Calculated properties

- TaNb4Fe4Ge4 [I4/m], (231)-oriented surface: DFT-r2SCAN work function Φ 4.42 eV